Computed values

1. orthorhombic Co$_{2}$NiSi$_{6}$ (Immm, orthorhombic): WC D(E) averaged from about 0.2 eV below to about 0.2 eV above E$_{F}$ 0.214 states/eV per atom
2. zinc-blende ZnSe (F-43m), neutral Zn vacancy, 32-atom cell: DFT (PBE) average outward relaxation of the first-neighbor shell around the defect -0.101 Å, largest displacement magnitude among host-lattice atoms 0.101 Å
3. monoclinic Sn$_{5}$PbC$_{2}$Ge$_{4}$ (C2, monoclinic): PBEsol+D3 (remark: doubtful: it includes the strain energy of another functional's geometry) E$_{mix}$ (ref. Sn$_{3}$CGe$_{2}$ and Pb$_{3}$CGe$_{2}$, both I$\bar{4}$m2) 3.152 meV/atom
4. MoSeTe (R3m), sheet, 4 layers: PBE+D3(BJ) mean nearest-neighbor separation 2.595 Å, height difference Δz between the highest and lowest atoms 23.28 Å, average interlayer distance d 6.597 Å
5. MgSb2O6 (P42/mnm), neutral Sb vacancy, 36-atom cell: DFT (PBEsol) average outward relaxation of the first-neighbor shell around the defect 0.077 Å, largest displacement magnitude among host-lattice atoms 0.108 Å
6. AgIn, (100) film, about 12 Å thick ({101} on the underlying tetragonal axes), with Au for the outermost In: DFT (PBE) electron work function 4.4 eV
7. trigonal GaInN$_{2}$ (P3m1, trigonal), O$_{N}$ (next to 1 Ga and 3 In), 25% O: rSCAN calculated occupied-unoccupied gap 0.000 eV
8. trigonal Ge$_{2}$SbGaTe$_{5}$ (P3m1, trigonal), neutral Sb$_{Te}$ (next to 3 Ga), 36-atom cell, from the pure elements: r2SCAN meta-GGA (remark: doubtful: it includes the strain energy of another functional's geometry) formation energy 0.4 eV
9. Sc3GaAlN5 (Cm), neutral Sc vacancy (site 2 of 3), 30-atom cell: r2SCAN meta-GGA average outward relaxation of the first-neighbor shell around the defect 0.124 Å, largest displacement magnitude among host-lattice atoms 0.165 Å
10. monoclinic TiTaGe$_{2}$Si$_{2}$ (C2, monoclinic): PET-MAD-S 1.6 (machine-learned potential) (remark: without LO-TO splitting) top zone-centre optical mode 362 cm⁻¹
11. PbSnO2 (P4mm), sheet, 3 layers: rev-vdW-DF2 energy of cleavage 0.7 J/m2
12. orthorhombic WMoO$_{6}$ (Pmn2$_{1}$, orthorhombic), sheet, 3 layers: rVV10 electron effective mass m* 0.55 m0